DFT results

Task: estimate the PBE result for orthorhombic AuKO2 (Cmcm, No. 63) (uniaxial strain ε = -2% along [001]) (remark: doubtful: the k-points may have missed a band edge, or a crossing of bands).
Answer: average electron effective mass 1.09 m0

Q: What does RPBE give for berlinite AlO4P (5 GPa)?
A: The average electron effective mass is 0.50 m0.

Q: What does r²SCAN+SOC give for cubic BInK2O4 (F-43m, No. 216)?
A: The average electron effective mass is 0.41 m0.

Task: estimate the PBE+D3(BJ) result for trigonal ordered MoSe1.25Te0.75 (P3m1, No. 156) (remark: doubtful: the gap is so narrow that the bands may be inverted).
Answer: average electron effective mass 0.64 m0

Q: What does AM05 give for ScTaO4 (P21/c)?
A: The average electron effective mass is 0.65 m0.

Task: estimate the PBE+D3 result for demicheleite-(Br) (BiBrS) (uniaxial strain ε = +2.25% along [010]).
Answer: average electron effective mass 0.39 m0

Task: estimate the r²SCAN+D3(BJ) result for trigonal Al3As2Sb (P3m1, No. 156) (under biaxial strain of -0.5% in the (0001) plane) (remark: doubtful).
Answer: average electron effective mass 0.22 m0

Q: What does r2SCAN give for tetragonal InMn2NaTe4 (I-42m, No. 121) (ε = +4.5% along [110], all other strain components zero)?
A: The average electron effective mass is 0.77 m0.

Task: estimate the r²SCAN+rVV10 result for Ga4TeSeS2 (P3m1).
Answer: average electron effective mass 0.16 m0

Task: estimate the PBEsol result for triclinic La3NbO14TaY3 (P1, No. 1) (under biaxial strain of +1.6% in the (001) plane) (remark: doubtful).
Answer: average electron effective mass 1.67 m0

Q: What does PBE+D3(BJ) give for FeOCl-type BrNTi (under biaxial strain of -1.5% in the (001) plane) (remark: doubtful)?
A: The average electron effective mass is 0.33 m0.

Q: What does revPBE+D3(BJ) give for trigonal ordered AlTe0.25Se0.375S0.375 (P3m1, No. 156)?
A: The average electron effective mass is 0.65 m0.

Task: estimate the PW91 result for monoclinic ordered Sn0.25Ge0.75Se0.5S0.5 (Pm, No. 6) (under biaxial strain of -1.5% in the (001) plane).
Answer: average electron effective mass 0.21 m0

Task: estimate the PBE result for monoclinic AlGaInO6Sc (Cm, No. 8) (uniaxial strain ε = +1.6% along [010]).
Answer: average electron effective mass 0.34 m0

Task: estimate the optB88-vdW result for tetragonal ordered Hf0.5Zr0.5O2 (I4_1/a, No. 88).
Answer: average electron effective mass 0.85 m0

Q: What does rVV10 give for orthorhombic BGaInN3 (Amm2, No. 38)?
A: The average electron effective mass is 0.18 m0.